Simulation summary

compound & symmetry & case & functional & remark & result \\
\hline
α-SnS & Pnma & Re substituting for Sn, 1 in 16 & B1WC & - & net spin magnetisation per cell 1 Bohr magnetons; maximum local spin moment 0.915 Bohr magnetons \\
Ta2O5 & Cmcm, No. 63 & neutral hydrogen interstitial, 42-atom supercell, O-rich conditions & r2SCAN+D3(BJ)-ATM & - & ΔE_f 0.39 eV \\
B19 VPt & - & (001) slab, 4.7 Å thin film & r2SCAN+SOC & - & WF 5.13 eV \\
RbMg4P2As & P4/mmm, No. 123 & neutral vacancy on the magnesium sublattice, 32-site supercell & DFT (PBEsol) & doubtful: the moment doesn't fit the electron count, so bands are partly filled on this k-mesh & net spin magnetisation per cell 0.688 Bohr magnetons; maximum local spin moment 0.142 Bohr magnetons \\
Lu5ScSe4S4 & P1 & - & DFT (PBEsol) & - & formation energy -1.92 eV per atom \\
Nb2Ti3C5 & C2/m, No. 12 & - & DFT-LDA & - & calculated bandgap energy 0.00 eV \\
TaNb3Au2 & Imma, No. 74 & - & hybrid DFT (HSE06) & - & calculated bandgap energy 0.00 eV \\
CsNaHgTe2 & I-4m2 & neutral Te-on-Hg antisite, 45-atom cell, from the pure elements & hybrid DFT (HSE06) & doubtful: it includes the strain energy of another functional's geometry & ΔE_f 1.23 eV \\